At the DFT-r2SCAN level, the N-doped (11-24)[1-100] symmetric tilt GB in hcp Ru (substituting for Ru 0.9 Å from the boundary plane, one solute atom per 0.65 nm²) (remark: this method missed its lab check; the solute relaxes over 1 Å off that site) shows a ΔE_seg from a bulk Ru interstitial site (negative = attractive) of -0.79 eV.